r2SCAN+D3(BJ) gives Ga7AlTeSe7 (No. 156) a hole mass (harmonic mean over directions) of 0.286 m_e.

r2SCAN meta-GGA gives Ga3Al2P4As (No. 160) (+1% biaxial strain parallel to (0001)) a hole mass (harmonic mean over directions) of 0.261 m_e.

rev-vdW-DF2 predicts that As4Te3S3 (Cm) (+2.4% biaxial strain in the (001) plane, other dimensions held) has a hole mass (harmonic mean over directions) of 0.816 m_e, an energy relative to the unstrained cell of 6.639 meV/atom and a mean in-plane stress, positive in tension of 1.699 GPa.

rev-vdW-DF2 gives CO2 (No. 136) (at 1.5 gigapascals) (remark: doubtful) a hole mass (harmonic mean over directions) of 2.550 m_e.

r2SCAN meta-GGA gives K2Ti4O9 (No. 12) (uniaxial [010] strain of +2.4%, laterally clamped) a hole mass (harmonic mean over directions) of 4.663 m_e, an energy relative to the unstrained cell of 5.103 meV/atom and a uniaxial stress, positive in tension of 4.975 GPa.

r2SCAN+D3(BJ) gives Cl (Cmce) (+0.75% uniaxial strain along [100]) a hole mass (harmonic mean over directions) of 3.654 m_e.

BLYP+D3(BJ) predicts that Cd3SSeTe (No. 44) has a hole mass (harmonic mean over directions) of 0.179 m_e, a shear modulus (Hill average) of 11.04 GPa, a Young's modulus (Hill average) of 30.92 GPa, a Poisson's ratio (Hill average) of 0.400 and a longitudinal speed of sound in a polycrystal of 3.497 km/s.

rev-vdW-DF2 gives SiSe2 (No. 164) a hole mass (harmonic mean over directions) of 0.360 m_e.

r2SCAN+D3(BJ) predicts that C2H8N4O3 (No. 14) (at 1.5 gigapascals) has a hole mass (harmonic mean over directions) of 3.269 m_e.

GGA-PBEsol predicts that keatite (SiO2) (P43212) (+3.6% shear strain between [001] and [110]) (remark: doubtful) has a hole mass (harmonic mean over directions) of 3.335 m_e.

GGA-PBEsol gives In2Al5P3As4 (No. 160) (at 2 gigapascals) a hole mass (harmonic mean over directions) of 0.250 m_e.

SCAN+rVV10 gives KZnSbBr2Cl4 (No. 5) (remark: doubtful) a hole mass (harmonic mean over directions) of 3.283 m_e.

TASK gives K4TaNb3N8 (P-4) a hole mass (harmonic mean over directions) of 1.034 m_e and a median energy of the optical transitions of 6.049 eV.

AM05 predicts that BeCd3S4 (I-42m) (+2% uniaxial strain along [110], other dimensions held) has a hole mass (harmonic mean over directions) of 0.393 m_e.

SCAN+rVV10 predicts that Sc2S2Se (No. 71) (+1.5% shear, axes [001] and [100]) (remark: doubtful) has a hole mass (harmonic mean over directions) of 0.350 m_e.

mBJ predicts that Cu3NbSe3Te (No. 160) has a hole mass (harmonic mean over directions) of 0.686 m_e and a median energy of the optical transitions of 4.016 eV.

TASK gives TiSHCl (No. 160) a hole mass (harmonic mean over directions) of 1.016 m_e and a median energy of the optical transitions of 4.902 eV.

SCC-DFTB+LJ (tight binding) gives C18H14O2S2 (P-1) (at 2 GPa) (remark: doubtful) a hole mass (harmonic mean over directions) of 3.409 m_e.

HSE06 hybrid DFT predicts that α-AgGaO2 (No. 166) (remark: doubtful) has a hole mass (harmonic mean over directions) of 0.692 m_e.

r2SCAN meta-GGA predicts that Rb2PdSSe (No. 8) (remark: doubtful) has a hole mass (harmonic mean over directions) of 1.215 m_e.

r2SCAN+D4 gives Lu3Cu3SeS5 (P31m) (+3% shear strain between [1-100] and [11-20]) a hole mass (harmonic mean over directions) of 0.506 m_e, an energy relative to the unstrained cell of 2.630 meV/atom and a shear stress of 1.429 GPa.

GGA-PBEsol predicts that RbK4AuAs2 (No. 166) (remark: doubtful) has a hole mass (harmonic mean over directions) of 0.821 m_e.

GGA-PBEsol predicts that SrPdCl6 (No. 166) has a hole mass (harmonic mean over directions) of 1.616 m_e.

r2SCAN+D3(BJ) gives Al2SnI6 (No. 146) a hole mass (harmonic mean over directions) of 1.014 m_e.